Computed values

* rubidium silver gold selenide RbAg₂AuSe₂ (space group C2/m, no. 12): HSE06 calculated electronic band gap 2.51 eV
* intermetallic IrPd₅Ni₆ (space group Pmm2, no. 25): vdW-DF2 calculated electronic band gap 0.00 eV
* intermetallic SrAg₃ (space group R-3m, no. 166): HSE06 calculated electronic band gap 0.00 eV
* intermetallic Ta₃NbRu₃Co (space group Amm2, no. 38): AM05 calculated electronic band gap 0.00 eV
* SnTeS4 (space group P-1), P-1 order with 50% unlike pairs: GW (G₀W₀@r²SCAN) calculated electronic band gap 1.84 eV
* nickel boride Ni₄B (space group R-3m, no. 166): LDA calculated electronic band gap 0.00 eV
* Zr₂Pt₂S₃Se₅ (space group Pm, no. 6): HSE06 calculated electronic band gap 0.65 eV
* scandium yttrium sulfide Sc₂YS (space group R-3m, no. 166): HSE06 calculated electronic band gap 0.00 eV
* magnesium palladium boride Mg₂Pd₆B (space group Fm-3m, no. 225): rev-vdW-DF2 calculated electronic band gap 0.00 eV
* lead cadmium selenide Pb₃Cd₂Se₅ (space group R-3m, no. 166): HSE06 calculated electronic band gap 0.91 eV
* MgAg2SiSSe3 (space group Cm): HSE06 calculated electronic band gap 1.93 eV
* intermetallic UAl₃ (space group Pm-3m, no. 221), +2.25% uniaxial deformation along [001]: HSE06 (remark: not the ground state) calculated electronic band gap 0.00 eV [experiment: unstrained UAl3 (Pm-3m): band gap = 0 eV (a metal, no gap)]
* scandium gold telluride ScAuTe₂ (space group R-3m, no. 166): LDA calculated electronic band gap 0.00 eV
* CaVCrB6 (space group Imm2): HSE06 calculated electronic band gap 0.00 eV
* AlGaP₂Te₄Se₄ (space group P1, no. 1): HSE06 calculated electronic band gap 1.47 eV
* indium gallium aluminum arsenide InGa₂Al₃As₆ (space group P3m1, no. 156), -0.8% uniaxial deformation along [11-20]: DD-r²SCANH calculated electronic band gap 1.40 eV
* B₂PSb (space group I-42d, no. 122), fixed B₂PAs cell: HSE06 calculated electronic band gap 1.51 eV
* yttrium scandium copper oxide YScCu₂O₄ (space group P-3m1, no. 164), -3.6% (0001) biaxial strain, out-of-plane dimension fixed: HSE06 calculated electronic band gap 3.93 eV
* intermetallic AuAgSn₄ (space group Fd-3m, no. 227): r2SCAN calculated electronic band gap 0.00 eV
* YBrClI (space group P-1, no. 2), -0.5% uniaxial deformation along [010]: r²SCAN+rVV10 calculated electronic band gap 2.94 eV
* VW2S6 (space group Cm), on the lattice of TaW2S6: rev-vdW-DF2 calculated electronic band gap 0.00 eV
* CsInMo2O8 (space group P-3m1), -2.4% uniaxial strain along [11-20]: HSE06 calculated electronic band gap 5.72 eV
* MgHgSi₂P₄ (space group I-4, no. 82): HISS calculated electronic band gap 2.44 eV
* potassium magnesium fluoride K₃Mg₂F₇ (space group I4/mmm, no. 139), (001) biaxial strain, ε = -1%: PBEsol calculated electronic band gap 6.81 eV